{"formula": "TiMoSe₄", "sg": "P6̄m2, no. 187", "xc": "r2SCAN+rVV10", "mean atomic volume [Å³ per atom]": 21.4}
{"formula": "PbSnS₂", "sg": "P4/mmm, no. 123", "xc": "PET-OMAD-S (machine-learned potential)", "softest optical mode frequency at q = 0 (negative if unstable) [1/cm]": -88.24}